{"compound": "Ti3V3Pt2", "space_group": "R32, rhombohedral", "method": "vdW-DF-cx", "ΔHf [eV/atom]": -0.6}
{"compound": "TiSnS4", "space_group": "Imma, orthorhombic", "method": "DFT-r2SCAN", "lattice constant a [Å]": 6.982, "unit cell dimension b [Å]": 7.333, "c-axis lattice parameter [Å]": 10.29, "density ρ [g/cc]": 3.718, "avg. NN distance rNN [Å]": 2.473, "minimum interatomic distance [Å]": 2.438}
{"compound": "Cs2K2CdP2", "space_group": "R-3m, rhombohedral", "method": "SevenNet-0 (machine-learned potential)", "arithmetic mean of the Voigt and Reuss shear moduli [GPa]": 5.17, "E_VRH [GPa]": 13.51, "elastic stiffness constant C11 [GPa]": 18.15, "elastic stiffness constant C12 [GPa]": 7.10, "elastic stiffness constant C13 [GPa]": 8.88, "elastic stiffness constant C33 [GPa]": 19.15}
{"compound": "Nb3Ge2(100) surface", "space_group": "P4/mbm, tetragonal", "system": "10.2 Å thin film", "method": "DFT-PBEsol", "calculated band-gap energy [eV]": 0.0}
{"compound": "hexagonal trinickel nitride", "system": "oxygen dopant on a nitrogen site, site fraction 1/6", "method": "DFT-r2SCAN", "lattice constant a [Å]": 4.591, "c-axis lattice parameter [Å]": 4.244, "mean distance between the dopant and its 6 nearest neighbours [Å]": 1.934, "change in cell volume per atom [%]": 0.889}
{"compound": "ZrIBr2", "space_group": "Ama2, orthorhombic", "system": "chlorine dopant on an iodine site, site fraction 1/8", "method": "rVV10", "near-Fermi-level density of states (DOS, window half-width ≈ 0.4 eV) [states/eV per atom]": 0.641}
{"compound": "ScHfZn2", "system": "(110) film, about 9 Å thick, with Zr for the outermost Hf", "method": "BEEF-vdW", "near-Fermi-level density of states (DOS, window half-width ≈ 0.2 eV) [states/eV per atom]": 0.943}
{"compound": "Hf2Ta2C3", "space_group": "C2/m", "system": "(001) surface, 10.6 Å film", "method": "DFT-r2SCAN", "avg. NN distance rNN [Å]": 2.150, "z_max − z_min of the slab's atomic positions [Å]": 8.870, "minimum interatomic distance [Å]": 2.020}
{"compound": "Zr3TaC2N2", "space_group": "R-3m", "method": "r2SCAN+SOC", "near-Fermi-level density of states (DOS, window half-width ≈ 0.4 eV) [states/eV per atom]": 0.291}
{"compound": "InGa2Te2Se", "space_group": "Cm, monoclinic", "method": "HSE06+D3", "V/N [Å³/atom]": 31}
{"compound": "Sn2GeSi(001) surface", "space_group": "P21/m, monoclinic", "system": "slab thickness 20.9 Å, H-passivated", "method": "HSE12s", "calculated band-gap energy [eV]": 0.8}
{"compound": "C11b Cr2Al", "system": "niobium dopant on an aluminum site, site fraction 1/9", "method": "optB88-vdW", "near-Fermi-level density of states (DOS, window half-width ≈ 0.4 eV) [states/eV per atom]": 0.773}
{"compound": "Li2CaAg2P2(10-11) surface", "space_group": "R-3m, rhombohedral", "system": "10.9 Å thin film", "method": "DFT-r2SCAN", "surface energy per unit area [J m-2]": 1.0}
{"compound": "LuCrO4", "space_group": "I41/amd", "system": "(110) surface, 7.4 Å film", "method": "DFT-r2SCAN", "vacuum work function [eV]": 5.2}
{"compound": "Hf3Si2", "space_group": "P4/mbm", "system": "Cd substituting for Hf (6-fold site), 1 in 18", "method": "DFT-r2SCAN", "ΔE_sub [eV]": 3.1}
{"compound": "Mg2CdZn2S5", "space_group": "I-4m2, tetragonal", "method": "N12", "⟨ε∞⟩": 4.797, "directionally averaged long-wavelength refractive index": 2.190, "optical anisotropy Δn (ne − no)": -0.018}
{"compound": "Sc3BiTe2(100) surface", "space_group": "I4/mmm, tetragonal", "system": "8.3 Å thin film", "method": "DFT-HSE06", "vacuum work function [eV]": 3.5}
{"compound": "Ni3AuBi8(0001) surface", "space_group": "R-3, rhombohedral", "system": "7.5 Å thin film", "method": "WC", "remark": "doubtful: the cells may differ in a second way, such as a distortion that only some of them made, so their differences needn't come from the stated change", "vacuum work function [eV]": 4.1}
{"compound": "GaAlBi2(11-20) surface", "space_group": "R3m, rhombohedral", "system": "4.5 Å thin film", "method": "DFT-HSE06", "conduction band minimum below the vacuum level [eV]": 3.5}
{"compound": "Mn3Co", "space_group": "P63/mmc, hexagonal", "method": "mBEEF", "near-Fermi-level density of states (DOS, window half-width ≈ 0.4 eV) [states/eV per atom]": 1.099}
{"compound": "V2Pt3", "space_group": "I4/mmm", "system": "(110) surface, 7.6 Å film", "method": "DFT-HSE06", "calculated band-gap energy [eV]": 0.0}
{"compound": "Cd6S5Se", "space_group": "P-4m2, tetragonal", "system": "indium dopant on a cadmium site (site 1 of 3), site fraction 1/12", "method": "DFT-r2SCAN", "ΔE_sub [eV]": 1.0}
{"compound": "Fe10Si", "space_group": "C2/m, monoclinic", "method": "MACE-MPA-0 (machine-learned potential)", "arithmetic mean of the Voigt and Reuss shear moduli [GPa]": 91.41, "E_VRH [GPa]": 237.5, "Poisson's ratio (Hill)": 0.299, "longitudinal sound velocity vl (polycrystalline) [km s⁻¹]": 6.485, "vt (polycrystal) [km s⁻¹]": 3.473, "θD^el [K]": 508.9}
{"compound": "VHf3TaS10", "space_group": "P3m1, trigonal", "system": "neutral antisite vanadium on the hafnium sublattice (site 1 of 3), 45-atom host supercell, chemical potentials taken from the elemental phases", "method": "MACE-MPA-0 (machine-learned potential)", "remark": "doubtful: it includes the strain energy of another functional's geometry", "defect formation enthalpy ΔHf [eV]": 2.3}
{"compound": "Hf2TaS2Se4", "space_group": "P3m1, trigonal", "method": "r2SCAN+D3(BJ)", "near-Fermi-level density of states (DOS, window half-width ≈ 0.4 eV) [states/eV per atom]": 0.264}
{"compound": "TaNbVW", "space_group": "F-43m, cubic", "method": "r2SCAN-L", "calculated band-gap energy [eV]": 0.0}
{"compound": "beta-B3Si", "system": "chromium dopant on a boron site (site 2 of 4), site fraction 1/24", "method": "MACE-MPA-0 (machine-learned potential)", "ΔE_sub [eV]": 1.9}
{"compound": "FeCo4Pd6Cu", "space_group": "Pmm2, orthorhombic", "method": "DFT-r2SCAN", "density ρ [g/cc]": 10.29, "avg. NN distance rNN [Å]": 2.633, "c-axis lattice parameter [Å]": 10.93, "average distance d_avg from Pd to the 12 nearest atoms [Å]": 2.665}
{"compound": "Y2Ge3", "space_group": "Immm, orthorhombic", "method": "BEEF-vdW", "remark": "doubtful: it includes the strain energy of another functional's geometry", "ΔHf [eV/atom]": -0.7}
{"compound": "GaGeSb", "space_group": "R-3m", "method": "DFT-r2SCAN", "lattice constant a [Å]": 4.222, "c-axis lattice parameter [Å]": 31.40}
{"compound": "WMo2CrN4", "space_group": "P-6m2, hexagonal", "system": "neutral vacancy on the tungsten sublattice, 32-atom host supercell, chemical potentials taken from the elemental phases", "method": "DFT-HSE06", "remark": "doubtful: it includes the strain energy of another functional's geometry", "defect formation enthalpy ΔHf [eV]": 1.7}
{"compound": "Hf2PtSe3Te3", "space_group": "Cm, monoclinic", "system": "sheet, 1-layer", "method": "rVV10", "conduction band minimum below the vacuum level [eV]": 4.6}